Calculated properties

At the r2SCAN+rVV10 level, a Se-for-S substitution (Se_{S}) (site 2 of 3) in a sheet of W2S3Te (16.7% Se) (remark: doubtful) shows an E_vac − E_CBM of 4.38 eV.
At the WC level, a (100)-oriented surface of tetragonal beryllium cadmium sulfide (BeCd3S4) (space group I-42m, no. 121) (14.0 Å film) shows an E_vac − E_CBM of 5.35 eV.
According to sX-LDA, a sheet of rhombohedral Bi2S2Te (space group R3m, no. 160) (2 layers) (remark: doubtful) has an E_vac − E_CBM of 6.18 eV.
According to r2SCAN, a (001)-oriented tetragonal Ca5Se4Te surface (space group I4/m, no. 87) (11.9 Å film) has an E_vac − E_CBM of 2.47 eV.
At the PBEsol level, a (010)-oriented monoclinic Ga6P5Sb surface (space group Cm, no. 8) (11.7 Å film) shows an E_vac − E_CBM of 4.35 eV.
According to vdW-DF-cx, the (11-20) surface of ScBN2 (space group P3m1) (9.1 Å film) has an E_vac − E_CBM of 1.07 eV.
According to r2SCAN, a (100)-oriented tetragonal MgAg2GeO4 surface (space group I-4, no. 82) (12.5 Å film) has an E_vac − E_CBM of 5.36 eV.
At the HSE06 level, the (010) surface of Pb2CdSeTe2 (space group Imm2) (12.4 Å film) shows an E_vac − E_CBM of 3.91 eV.
At the r2SCAN level, a (110)-oriented surface of orthorhombic radium strontium cadmium antimonide (RaSrCdSb2) (space group Cmc2_1, no. 36) (9.4 Å film) shows an E_vac − E_CBM of 1.97 eV.
At the HSE06 level, a (010)-oriented surface of monoclinic rubidium cadmium zinc sulfide (Rb2CdZn2S4) (space group C2/m, no. 12) (3.9 Å film) shows an E_vac − E_CBM of 1.51 eV.
At the SOGGA level, a (100)-oriented monoclinic Sr2ZnPAs surface (space group P2_1/m, no. 11) (14.1 Å film) shows an E_vac − E_CBM of 2.55 eV.
In experiments on TiO2 (rutile, P42/mnm), the electron affinity is 3.9 eV (approximate). At the LDA level, a (001)-oriented rutile titanium dioxide surface (space group P4_2/mnm, no. 136) (4.4 Å film) shows an E_vac − E_CBM of 4.10 eV.
According to r2SCAN, a (010)-oriented monoclinic SiGe surface (space group Cm, no. 8) (5.9 Å film, hydrogen-capped) has an E_vac − E_CBM of 3.18 eV.
At the BLYP level, a (110) film of magnesium scandium manganese sulfide (Mg2Sc2MnS6) (about 10 Å thick (on the ordered crystal's own axes), with Te for the outermost S) shows an E_vac − E_CBM of 4.11 eV.
At the LDA level, a (110)-oriented surface of monoclinic barium tantalum oxide (Ba2Ta2O7) (space group C2/m, no. 12) (6.2 Å film) shows an E_vac − E_CBM of 2.57 eV.
According to r2SCAN+SOC, a (100)-oriented Ruddlesden-Popper strontium orthotitanate surface (7.7 Å film) has an E_vac − E_CBM of 1.39 eV.
According to LDA, a sheet of indium aluminum sulfide (InAlS3) has an E_vac − E_CBM of 4.97 eV.
According to PBEsol, the (010) surface of Ba2AlSiP (space group P21/m) (17.3 Å film) has an E_vac − E_CBM of 2.79 eV.
According to HSE06, a (101)-oriented tetragonal K3OBr surface (space group P4/mbm, no. 127) (10.6 Å film) has an E_vac − E_CBM of 0.80 eV.
According to optB86b-vdW, a (10-10) film of Li3YAs2 (about 11 Å thick (on the ordered crystal's own axes), with Na for the outermost Li) has an E_vac − E_CBM of 3.07 eV.
According to r2SCAN+D3(BJ), a sheet of trigonal mercuric bromide (HgBr2) (space group P-3m1, no. 164) (3 layers) has an E_vac − E_CBM of 5.09 eV.
At the HSE06 level, a (101)-oriented surface of tetragonal cadmium oxide (CdO) (space group I4/mcm, no. 140) (8.0 Å film) shows an E_vac − E_CBM of 4.17 eV.
At the SCAN level, a (0001)-oriented hexagonal YH3O3 surface (3.5 Å film) shows an E_vac − E_CBM of 0.99 eV.
At the r2SCAN level, a (11-20)-oriented surface of trigonal gallium aluminum arsenide (Ga3AlAs4) (space group P3m1, no. 156) (6.0 Å film) shows an E_vac − E_CBM of 4.44 eV.